Simulation summary

Formula  System  Method  Remark  Result
surface reaction CH3NH2(ad) → CH3(ad) + NH2(ad) on Si-terminated TiSi2(021) (C49 phase, axis order a < c < b)  -  harmonic transition-state theory on optB88-vdW//rev-vdW-DF2  the same calculation in rev-vdW-DF2 missed its lab check on barriers  log10 of the rate constant of the forward reaction in s⁻¹ at 200 °C 0.3; log10 of the rate constant of the forward reaction in s⁻¹ at 300 °C 2.7; log10 of the rate constant of the forward reaction in s⁻¹ at 400 °C 4.5; log10 of the reverse rate constant in s⁻¹ at 300 °C, per site at unit coverages -11.9; log10 of the fraction of gas-phase collisions with the surface that lead to reaction at 300 °C -5.6
decomposition of surface-bound NCCN to 2 surface-bound CN fragments on the Mo(321) facet  -  harmonic transition-state theory on RPBE//rev-vdW-DF2  -  log10 of the rate constant of the forward reaction in s⁻¹ at 200 °C 13.0; log10 of the rate constant of the forward reaction in s⁻¹ at 300 °C 13.1; log10 of the rate constant of the forward reaction in s⁻¹ at 400 °C 13.1; log10 of the reverse rate constant in s⁻¹ at 300 °C, per site at unit coverages -0.7
the reaction HCOOH* → CHOH* + O* on Ir(211)  -  harmonic transition-state theory on rev-vdW-DF2  this method missed its lab check on barriers  log10 of the rate constant of the forward reaction in s⁻¹ at 200 °C 5.2; log10 of the rate constant of the forward reaction in s⁻¹ at 300 °C 6.3; log10 of the rate constant of the forward reaction in s⁻¹ at 400 °C 7.1; log10 of the reverse rate constant in s⁻¹ at 300 °C, per site at unit coverages 1.2; log10 of the fraction of gas-phase collisions with the surface that lead to reaction at 300 °C -0.8
bond scission of adsorbed CHC(CH)O that gives CHC(C)O* and H* on ruthenium (10-15)  -  harmonic transition-state theory on optB88-vdW//rev-vdW-DF2  the same calculation in rev-vdW-DF2 missed its lab check on barriers  log10 of the rate constant of the forward reaction in s⁻¹ at 200 °C 8.4; log10 of the rate constant of the forward reaction in s⁻¹ at 300 °C 9.2; log10 of the rate constant of the forward reaction in s⁻¹ at 400 °C 9.8; log10 of the reverse rate constant in s⁻¹ at 300 °C, per site at unit coverages 6.6
surface dissociation step CH2NH* + * → CH2N* + H* on Hf/N-terminated HfN(100)  -  harmonic transition-state theory on optB88-vdW//rev-vdW-DF2  the same calculation in rev-vdW-DF2 missed its lab check on barriers; the program warned about an electronic state  log10 of the rate constant of the forward reaction in s⁻¹ at 200 °C -1.7; log10 of the rate constant of the forward reaction in s⁻¹ at 300 °C 0.9; log10 of the rate constant of the forward reaction in s⁻¹ at 400 °C 2.7; log10 of the reverse rate constant in s⁻¹ at 300 °C, per site at unit coverages 0.6; log10 of the fraction of gas-phase collisions with the surface that lead to reaction at 300 °C 0.0
dissociation of adsorbed cyclo[CH2CH2CH2CH2CH2CH2CHCH] into cyclo[CH2CH2CH2CHCH2CH2CHCH]* and H* on Rh(111)  -  harmonic transition-state theory on optB88-vdW//rev-vdW-DF2  the same calculation in rev-vdW-DF2 missed its lab check on barriers  log10 of the rate constant of the forward reaction in s⁻¹ at 200 °C 4.2; log10 of the rate constant of the forward reaction in s⁻¹ at 300 °C 5.6; log10 of the rate constant of the forward reaction in s⁻¹ at 400 °C 6.7; log10 of the reverse rate constant in s⁻¹ at 300 °C, per site at unit coverages 7.7; log10 of the fraction of gas-phase collisions with the surface that lead to reaction at 300 °C 0.0
the reaction CH4* → CH3* + H* on N-terminated ε-TaN(10-11)  -  harmonic transition-state theory on rev-vdW-DF2  this method missed its lab check on barriers  log10 of the rate constant of the forward reaction in s⁻¹ at 200 °C 10.0; log10 of the rate constant of the forward reaction in s⁻¹ at 300 °C 10.4; log10 of the rate constant of the forward reaction in s⁻¹ at 400 °C 10.7; log10 of the reverse rate constant in s⁻¹ at 300 °C, per site at unit coverages 3.0; log10 of the fraction of gas-phase collisions with the surface that lead to reaction at 300 °C -0.5
Cu(CH3NC(CH3)NCH2)* → Cu* + CH3NC(CH3)NCH2* over the Al-terminated θ-CuAl2 (001) surface  -  harmonic transition-state theory on rev-vdW-DF2  this method missed its lab check on barriers; no saddle, as the path falls straight to the products  log10 of the rate constant of the forward reaction in s⁻¹ at 200 °C 10.2; log10 of the rate constant of the forward reaction in s⁻¹ at 300 °C 10.5; log10 of the rate constant of the forward reaction in s⁻¹ at 400 °C 10.7
the reaction Sc(CH3CH(CH2)CH3)Cl2* + H* → ScCl2* + CH3CH(CH3)CH3* on Al/Sc-terminated Al3Sc(111)  -  harmonic transition-state theory on RPBE//rev-vdW-DF2  the saddle is only one stage's, and another may be higher; DFT didn't follow the whole path  log10 of the forward reaction rate per site in s⁻¹ at unit coverages and 200 °C 5.2; log10 of the forward reaction rate per site in s⁻¹ at unit coverages and 300 °C 6.6; log10 of the forward reaction rate per site in s⁻¹ at unit coverages and 400 °C 7.6; log10 of the reverse rate constant in s⁻¹ at 300 °C, per site at unit coverages 3.3
surface reaction SiHI* → SiH* + I* on the Si-terminated MnP-type RhSi(011) surface (axes b < a < c)  -  harmonic transition-state theory on r2SCAN+rVV10//rev-vdW-DF2  the same calculation in rev-vdW-DF2 missed its lab check on barriers  log10 of the rate constant of the forward reaction in s⁻¹ at 200 °C 9.7; log10 of the rate constant of the forward reaction in s⁻¹ at 300 °C 10.3; log10 of the rate constant of the forward reaction in s⁻¹ at 400 °C 10.7; log10 of the reverse rate constant in s⁻¹ at 300 °C, per site at unit coverages 10.6
dissociation of adsorbed CH4 into CH3* and H* on Al-terminated Al3Ti(110)  -  harmonic transition-state theory on optB88-vdW//rev-vdW-DF2  the same calculation in rev-vdW-DF2 missed its lab check on barriers  log10 of the rate constant of the forward reaction in s⁻¹ at 200 °C -5.7; log10 of the rate constant of the forward reaction in s⁻¹ at 300 °C -2.8; log10 of the rate constant of the forward reaction in s⁻¹ at 400 °C -0.8; log10 of the reverse rate constant in s⁻¹ at 300 °C, per site at unit coverages 2.3; log10 of the fraction of gas-phase collisions with the surface that lead to reaction at 300 °C -14.1
surface reaction SiF2(a) → SiF(a) + F(a) on the Si termination of hexagonal MoSi2(10-11)  -  harmonic transition-state theory on RPBE//rev-vdW-DF2  -  log10 of the rate constant of the forward reaction in s⁻¹ at 200 °C 8.0; log10 of the rate constant of the forward reaction in s⁻¹ at 300 °C 8.7; log10 of the rate constant of the forward reaction in s⁻¹ at 400 °C 9.2; log10 of the reverse rate constant in s⁻¹ at 300 °C, per site at unit coverages 9.3; log10 of the fraction of gas-phase collisions with the surface that lead to reaction at 300 °C 0.0
reaction Co(iPr-amd)* → Co(CH3CH(CH2)NC(CH3)NCH(CH3)CH3)* + H* on Co/Si-terminated CoSi(100)  iPr-amd: N,N'-diisopropylacetamidinate  harmonic transition-state theory on RPBE//rev-vdW-DF2  -  log10 of the rate constant of the forward reaction in s⁻¹ at 200 °C 2.9; log10 of the rate constant of the forward reaction in s⁻¹ at 300 °C 4.8; log10 of the rate constant of the forward reaction in s⁻¹ at 400 °C 6.1; log10 of the reverse rate constant in s⁻¹ at 300 °C, per site at unit coverages 4.7
B2* → 2 B* on Al/Ir-terminated IrAl(110)  -  harmonic transition-state theory on RPBE//rev-vdW-DF2  -  log10 of the rate constant of the forward reaction in s⁻¹ at 200 °C 2.6; log10 of the rate constant of the forward reaction in s⁻¹ at 300 °C 4.5; log10 of the rate constant of the forward reaction in s⁻¹ at 400 °C 5.9; log10 of the reverse rate constant in s⁻¹ at 300 °C, per site at unit coverages -4.4
reaction Si2H6* → SiH3SiH2* + H* on Ni/Si-terminated NiSi(111) precovered with 1.9 acac per nm²  1.54 nm² cell, acac: acetylacetonate  harmonic transition-state theory on optB88-vdW//rev-vdW-DF2  the same calculation in rev-vdW-DF2 missed its lab check on clean surfaces' barriers; getting through the layer probably has a higher barrier; no saddle, as the path falls straight to the products  log10 of the rate constant of the forward reaction in s⁻¹ at 200 °C 10.0; log10 of the rate constant of the forward reaction in s⁻¹ at 300 °C 10.1; log10 of the rate constant of the forward reaction in s⁻¹ at 400 °C 10.2; log10 of the reverse rate constant in s⁻¹ at 300 °C, per site at unit coverages 3.2; log10 γ (reaction probability per gas-phase collision with the surface, no blocking by the layer, 300 °C) -0.4
dissociation of adsorbed SiH2F into SiH2* and F* on Si-terminated CoSi2(111)  -  harmonic transition-state theory on optB88-vdW//rev-vdW-DF2  the same calculation in rev-vdW-DF2 missed its lab check on barriers  log10 of the rate constant of the forward reaction in s⁻¹ at 200 °C 7.9; log10 of the rate constant of the forward reaction in s⁻¹ at 300 °C 8.7; log10 of the rate constant of the forward reaction in s⁻¹ at 400 °C 9.2; log10 of the reverse rate constant in s⁻¹ at 300 °C, per site at unit coverages 9.8
bond scission of adsorbed SiHF that gives SiF* and H* on tungsten (110)  -  harmonic transition-state theory on rev-vdW-DF2  this method missed its lab check on barriers  log10 of the rate constant of the forward reaction in s⁻¹ at 200 °C 12.9; log10 of the rate constant of the forward reaction in s⁻¹ at 300 °C 12.9; log10 of the rate constant of the forward reaction in s⁻¹ at 400 °C 13.0; log10 of the reverse rate constant in s⁻¹ at 300 °C, per site at unit coverages 9.2